Calculated properties

crystal & case & method & remark & result \\
\hline
Cl$_{2}$ adsorbed on H-terminated Si(110), with one H on each top Si atom & molecularly adsorbed at 0.80 per nm² & r2SCAN+rVV10 & not checked against measurements; at best metastable, as a reacted form is lower in r2SCAN+rVV10 & E$_{slab}$+ads − E$_{slab}$ − E$_{ads}$,free -0.22 eV \\
atomic O adsorbed on amorphous SiO2 with 2.1 OSiMe3 and 2.1 OH per nm² & areal density of adsorbates: 0.69 nm⁻² & r2SCAN+rVV10 & not checked against measurements; distant slab atoms move, so it may depend on the cell's size; one small patch, and a learned potential made the glass; the surface is metastable, as it has a lower form; at best metastable, as a reacted form is lower in r2SCAN+rVV10; a bond of the surface opens & E$_{slab}$+ads − E$_{slab}$ − E$_{ads}$,free -1.84 eV; adsorption energy per half O$_{2}$ molecule consumed, free O$_{2}$ as reference 0.99 eV \\
CH$_{3}$CH$_{2}$CH$_{2}$CH$_{3}$ adsorbate on Ru(10$\bar{1}$1) & - & r2SCAN+rVV10//rev-vdW-DF2 & the same calculation in rev-vdW-DF2 missed its lab check & chemisorption or physisorption energy (negative if bound) -0.78 eV; formation energy w.r.t. CH$_{4}$(g) + H$_{2}$(g) 1.43 eV \\
iPrCpH adsorbed on hydroxylated α-Al2O3(0001), with 15.3 bridging OH per nm² & molecularly adsorbed at 0.73 per nm² & r2SCAN+rVV10 & not checked against measurements & E$_{slab}$+ads − E$_{slab}$ − E$_{ads}$,free -0.79 eV \\